First-principles data

compound, symmetry, functional, mass density [g/cm^3], energy above the lowest-energy combination of other phases [meV/atom], cohesive energy per atom [eV atom⁻¹], Fermi-level density of states [per eV per atom]
CaAu₅Zn intermetallic, "I4̄m2, tetragonal", r²SCAN, 13.68, 0, 3.41, 0.30
Mn₂Fe₅ intermetallic, "P1̄, triclinic", r²SCAN, 7.46, 112, 4.14, 0.72